When PtNiAl2 (P4/mmm) is calculated with SevenNet-0 (machine-learned potential) (remark: doubtful: it relaxed to a cell whose proportions differ from the given one's by over 8%), the ΔE (vs. Fm-3m phase) is 28.07 meV per atom.
When anticotunnite Mg2Ge is calculated with optB88-vdW (remark: doubtful: it includes the strain energy of another functional's geometry), the ΔE (vs. Fm-3m phase) is 73.50 meV per atom.
We ran MS2 on K3AlF6 (Fm-3m) (started as Immm) (remark: doubtful: it includes the strain energy of another functional's geometry) and found that its ΔE (vs. Fm-3m phase) is -0.03 meV per atom.
When ScPb2TaO6 (P21/c) is calculated with LDA (remark: doubtful: it includes the strain energy of another functional's geometry), the ΔE (vs. Fm-3m phase) is -27.96 meV per atom.
We ran RPA@r2SCAN on AgPd2Zn (P4/mmm) (Cmmm starting structure) and found that its ΔE (vs. Fm-3m phase) is -21.25 meV per atom.
We ran RPA@r2SCAN on AuPF6 (F-43m) (remark: doubtful: it includes the strain energy of another functional's geometry) and found that its ΔE (vs. Fm-3m phase) is -29.39 meV per atom.
When ZnPd2In (P4/mmm) is calculated with RPA@r2SCAN (remark: doubtful: it includes the strain energy of another functional's geometry), the ΔE (vs. Fm-3m phase) is 7.63 meV per atom.
We ran WC on Cu2Ge (P-62m) (remark: doubtful: it includes the strain energy of another functional's geometry) and found that its ΔE (vs. Fm-3m phase) is -12.20 meV per atom.
We ran HSEsol on Ni2CuSn (Pmmn) (remark: doubtful: it includes the strain energy of another functional's geometry) and found that its ΔE (vs. Fm-3m phase) is 1.70 meV per atom.
We ran LDA+SOC on MnCu2Ga (F-43m) (remark: doubtful: it includes the strain energy of another functional's geometry) and found that its ΔE (vs. Fm-3m phase) is -1.12 meV per atom.
We ran HSE12 on Ba2LuRuO6 (Fm-3m) (started as P-1) (remark: not the ground state; doubtful: it includes the strain energy of another functional's geometry) and found that its ΔE (vs. Fm-3m phase) is 0.01 meV per atom.
When Ba2BiTaO6 (R-3) is calculated with PBEsol, the ΔE (vs. Fm-3m phase) is -24.55 meV per atom.
When K2SnI6 (P4/mnc) is calculated with PET-OMat-S (machine-learned potential), the ΔE (vs. Fm-3m phase) is -19.93 meV per atom.
We ran vdW-DF-cx on RbNa2Bi (Cmcm) (remark: doubtful: it includes the strain energy of another functional's geometry) and found that its ΔE (vs. Fm-3m phase) is 43.12 meV per atom.
We ran LDA (VWN) on PtPdSi2 (R3m) (remark: doubtful: it includes the strain energy of another functional's geometry) and found that its ΔE (vs. Fm-3m phase) is -24.20 meV per atom.
When Cs2SnCl6 (I4/mmm) (started as P21/c) is calculated with PET-MAD-S 1.6 (machine-learned potential), the ΔE (vs. Fm-3m phase) is 0.02 meV per atom.